First-principles data

With DFT-r2SCAN, we obtain for Mo3Si4Ti2 [P21/c] a field gradient Vzz (Ti) of 0.86 ×10²¹ V/m², a field gradient's asymmetry (Ti) of 0.32, a quadrupole coupling size (Ti) of 5.11 MHz and a highest NQR line (Ti) of 1.08 MHz.
Calculations on BaCaF7Sb [P21/c] with DFT-r2SCAN yield a field gradient Vzz (Ba) of 8.54 ×10²¹ V/m², a field gradient's asymmetry (Ba) of 0.43, a quadrupole coupling size (Ba) of 48.7 MHz, a highest NQR line (Ba) of 25.1 MHz, a field gradient Vzz (Ca) of 2.29 ×10²¹ V/m² and a field gradient's asymmetry (Ca) of 0.76.
Calculations on Ga2InMg [P4/mmm] with DFT-r2SCAN yield a field gradient Vzz (Mg) of -0.03 ×10²¹ V/m², a field gradient Vzz (In) of 2.97 ×10²¹ V/m², a field gradient's asymmetry (In) of 0.00, a quadrupole coupling size (In) of 55.5 MHz, a highest NQR line (In) of 9.25 MHz and a field gradient Vzz (Ga) of 2.47 ×10²¹ V/m².
With r2SCAN+rVV10, we obtain for C7H19Cl2N3OPtS [Cc] a field gradient Vzz (O) of 15.1 ×10²¹ V/m², a field gradient's asymmetry (O) of 0.10, a quadrupole coupling size (O) of 9.35 MHz, a highest NQR line (O) of 2.80 MHz, a field gradient Vzz (S) of -8.68 ×10²¹ V/m² and a field gradient's asymmetry (S) of 0.55.
With DFT-r2SCAN, we obtain for Ca2LiSi3 [Pnnm] a field gradient Vzz (Li) of -0.02 ×10²¹ V/m².
Calculations on Ag3Br6Rb [P1] with r2SCAN+rVV10 yield a field gradient Vzz (Rb) of -1.55 ×10²¹ V/m², a field gradient's asymmetry (Rb) of 0.38, a quadrupole coupling size (Rb) of 5.02 MHz and a highest NQR line (Rb) of 2.57 MHz.
With r2SCAN+rVV10, we obtain for KSn2Cl5 [I4/mcm] a field gradient Vzz (K) of 0.45 ×10²¹ V/m², a field gradient's asymmetry (K) of 0.00, a quadrupole coupling size (K) of 0.658 MHz, a highest NQR line (K) of 0.329 MHz, a field gradient Vzz (Sn) of 13.7 ×10²¹ V/m² and a field gradient's asymmetry (Sn) of 0.76.
With DFT-r2SCAN, we obtain for RhSi3Sr [I4mm] a field gradient Vzz (Sr) of 2.09 ×10²¹ V/m², a field gradient's asymmetry (Sr) of 0.00, a quadrupole coupling size (Sr) of 15.4 MHz, a highest NQR line (Sr) of 2.57 MHz, a field gradient Vzz (Rh) of -2.61 ×10²¹ V/m² and a field gradient's asymmetry (Rh) of 0.00.
With DFT-r2SCAN, we obtain for NaTlS2O7 [P-1] a field gradient Vzz (Na) of -1.10 ×10²¹ V/m², a field gradient's asymmetry (Na) of 0.88, a quadrupole coupling size (Na) of 2.77 MHz, a highest NQR line (Na) of 1.55 MHz, a field gradient Vzz (Tl) of -5.38 ×10²¹ V/m² and a field gradient's asymmetry (Tl) of 0.25.
With DFT-r2SCAN, we obtain for H6OsRa2 [Fm-3m] a field gradient Vzz (Ra) of 0.00 ×10²¹ V/m², a field gradient Vzz (Os) of 0.00 ×10²¹ V/m², a field gradient Vzz (H) of 1.02 ×10²¹ V/m², a field gradient's asymmetry (H) of 0.00, a quadrupole coupling size (H) of 0.071 MHz and a highest NQR line (H) of 0.053 MHz.
Calculations on CsCmGeS4 [P212121] with r2SCAN+rVV10 yield a field gradient Vzz (Cs) of 6.51 ×10²¹ V/m², a field gradient's asymmetry (Cs) of 0.29, a quadrupole coupling size (Cs) of 0.540 MHz, a highest NQR line (Cs) of 0.115 MHz, a field gradient Vzz (Ge) of -2.90 ×10²¹ V/m² and a field gradient's asymmetry (Ge) of 0.68.
With DFT-r2SCAN, we obtain for YCuAu [Cmcm] a field gradient Vzz (Y) of 1.28 ×10²¹ V/m², a field gradient's asymmetry (Y) of 0.76, a field gradient Vzz (Cu) of 5.70 ×10²¹ V/m², a field gradient's asymmetry (Cu) of 0.81, a quadrupole coupling size (Cu) of 30.3 MHz and a highest NQR line (Cu) of 16.7 MHz.
With DFT-r2SCAN, we obtain for Au2La4O [Cmce] a field gradient Vzz (O) of 2.73 ×10²¹ V/m², a field gradient's asymmetry (O) of 0.02, a quadrupole coupling size (O) of 1.69 MHz and a highest NQR line (O) of 0.508 MHz.
With DFT-r2SCAN, we obtain for AlHf2Pt9 [P4/mmm] a field gradient Vzz (Al) of -0.02 ×10²¹ V/m².
Calculations on C36H28Fe3N10S2 [P-1] with r2SCAN+rVV10 yield a field gradient Vzz (S) of 21.1 ×10²¹ V/m², a field gradient's asymmetry (S) of 0.09, a quadrupole coupling size (S) of 35.5 MHz and a highest NQR line (S) of 17.8 MHz.
With DFT-r2SCAN, we obtain for Ti2Nb3Sn2 [C2/m] a field gradient Vzz (Ti) of -1.51 ×10²¹ V/m², a field gradient's asymmetry (Ti) of 0.16, a quadrupole coupling size (Ti) of 9.04 MHz, a highest NQR line (Ti) of 1.93 MHz, a field gradient Vzz (Sn) of -5.28 ×10²¹ V/m² and a field gradient's asymmetry (Sn) of 0.43.
With DFT-r2SCAN, we obtain for GeHf3Sb2Zr3 [P-62m] a field gradient Vzz (Sb) of 4.11 ×10²¹ V/m², a field gradient's asymmetry (Sb) of 0.00, a quadrupole coupling size (Sb) of 53.9 MHz and a highest NQR line (Sb) of 16.2 MHz.
Calculations on BaFe2(P2O7)F2 [Pmmn] with r2SCAN+U yield a field gradient Vzz (Ba) of 5.90 ×10²¹ V/m², a field gradient's asymmetry (Ba) of 0.28, a quadrupole coupling size (Ba) of 33.7 MHz, a highest NQR line (Ba) of 17.1 MHz, a field gradient Vzz (Fe) of 13.6 ×10²¹ V/m² and a field gradient's asymmetry (Fe) of 0.66.
Calculations on AgBr2F4Pt [C2/m] with DFT-r2SCAN yield a field gradient Vzz (Ag) of 5.60 ×10²¹ V/m², a field gradient's asymmetry (Ag) of 0.13, a field gradient Vzz (Br) of -34.5 ×10²¹ V/m², a field gradient's asymmetry (Br) of 0.80, a quadrupole coupling size (Br) of 258 MHz and a highest NQR line (Br) of 142 MHz.
Calculations on BiLa4NTe [Cmcm] with r2SCAN+rVV10 yield a field gradient Vzz (Bi) of -11.4 ×10²¹ V/m², a field gradient's asymmetry (Bi) of 0.02, a quadrupole coupling size (Bi) of 116 MHz, a highest NQR line (Bi) of 19.4 MHz, a field gradient Vzz (N) of -0.09 ×10²¹ V/m² and a field gradient's asymmetry (N) of 0.99.
With DFT-r2SCAN, we obtain for AuSr [Pnma] a field gradient Vzz (Sr) of -3.09 ×10²¹ V/m², a field gradient's asymmetry (Sr) of 0.80, a quadrupole coupling size (Sr) of 22.8 MHz and a highest NQR line (Sr) of 3.59 MHz.
With DFT-r2SCAN, we obtain for CuO2Se2Sr2Zn [P3m1] a field gradient Vzz (Cu) of -1.71 ×10²¹ V/m², a field gradient's asymmetry (Cu) of 0.00, a quadrupole coupling size (Cu) of 9.10 MHz, a highest NQR line (Cu) of 4.55 MHz, a field gradient Vzz (Zn) of -6.84 ×10²¹ V/m² and a field gradient's asymmetry (Zn) of 0.00.
With r2SCAN+U, we obtain for Ca2O6TiV [C2/m] a field gradient Vzz (Ca) of -1.88 ×10²¹ V/m², a field gradient's asymmetry (Ca) of 0.21, a quadrupole coupling size (Ca) of 1.86 MHz, a highest NQR line (Ca) of 0.396 MHz, a field gradient Vzz (Ti) of 2.89 ×10²¹ V/m² and a field gradient's asymmetry (Ti) of 0.34.
Calculations on C10H12ClF6N4OPPtS [P-1] with r2SCAN+rVV10 yield a field gradient Vzz (P) of -0.58 ×10²¹ V/m², a field gradient's asymmetry (P) of 0.57, a field gradient Vzz (O) of 15.0 ×10²¹ V/m², a field gradient's asymmetry (O) of 0.02, a quadrupole coupling size (O) of 9.26 MHz and a highest NQR line (O) of 2.78 MHz.
With DFT-r2SCAN, we obtain for Zr8Co2C [C2/m] a field gradient Vzz (Co) of 6.51 ×10²¹ V/m², a field gradient's asymmetry (Co) of 0.44, a quadrupole coupling size (Co) of 66.1 MHz, a highest NQR line (Co) of 13.9 MHz, a field gradient Vzz (C) of 0.89 ×10²¹ V/m² and a field gradient's asymmetry (C) of 0.17.
Calculations on PdCuAu5 [Cmmm] with DFT-r2SCAN yield a field gradient Vzz (Pd) of 1.98 ×10²¹ V/m², a field gradient's asymmetry (Pd) of 0.42, a quadrupole coupling size (Pd) of 31.6 MHz, a highest NQR line (Pd) of 9.17 MHz, a field gradient Vzz (Cu) of 1.25 ×10²¹ V/m² and a field gradient's asymmetry (Cu) of 0.21.
With DFT-r2SCAN, we obtain for Mg5Pd4Zr [P4/mmm] a field gradient Vzz (Zr) of 3.46 ×10²¹ V/m², a field gradient's asymmetry (Zr) of 0.81, a quadrupole coupling size (Zr) of 14.7 MHz and a highest NQR line (Zr) of 4.01 MHz.
Calculations on FeSn4 [P4/mmm] with DFT-r2SCAN yield a field gradient Vzz (Fe) of 0.47 ×10²¹ V/m², a field gradient's asymmetry (Fe) of 0.00, a field gradient Vzz (Sn) of -6.42 ×10²¹ V/m² and a field gradient's asymmetry (Sn) of 0.45.
With DFT-r2SCAN, we obtain for Ho3GaS6 [Cmc21] a field gradient Vzz (Ga) of -2.73 ×10²¹ V/m², a field gradient's asymmetry (Ga) of 0.90, a quadrupole coupling size (Ga) of 11.3 MHz and a highest NQR line (Ga) of 6.38 MHz.
With DFT-r2SCAN, we obtain for gadolinium oxycarbonate [Ama2] a field gradient Vzz (Gd) of -7.00 ×10²¹ V/m², a field gradient's asymmetry (Gd) of 0.33, a quadrupole coupling size (Gd) of 215 MHz, a highest NQR line (Gd) of 109 MHz, a field gradient Vzz (C) of 2.92 ×10²¹ V/m² and a field gradient's asymmetry (C) of 0.17.
With DFT-r2SCAN, we obtain for K3Rh(C2O4)2Cl2·4H2O [C2/m] a field gradient Vzz (Rh) of -5.39 ×10²¹ V/m², a field gradient's asymmetry (Rh) of 0.03, a field gradient Vzz (C) of 3.48 ×10²¹ V/m², a field gradient's asymmetry (C) of 0.55, a field gradient Vzz (Cl) of 16.5 ×10²¹ V/m² and a field gradient's asymmetry (Cl) of 0.11.
With r2SCAN+rVV10, we obtain for GeHgS4Sr [Ama2] a field gradient Vzz (Sr) of -3.35 ×10²¹ V/m², a field gradient's asymmetry (Sr) of 0.70, a quadrupole coupling size (Sr) of 24.7 MHz, a highest NQR line (Sr) of 3.95 MHz, a field gradient Vzz (Ge) of -3.53 ×10²¹ V/m² and a field gradient's asymmetry (Ge) of 0.77.